Simulation summary

## Na4H12N8C8O11F (space group Cm)
LDA results
highest spin magnetic moment among all atomic sites: 0.234 Bohr magnetons

## Mo2FeKO8 (space group P-3m1)
vdW-DF2 results
highest spin magnetic moment among all atomic sites: 3.969 Bohr magnetons

## VTiO4 (space group Pmma), (100) slab, 7.6 Å thick
HISS results
highest spin magnetic moment among all atomic sites: 0.901 Bohr magnetons

## InNiRbCl6 (space group P312), (11-20) slab, 6.3 Å thick
r²SCAN+rVV10 results
highest spin magnetic moment among all atomic sites: 1.623 Bohr magnetons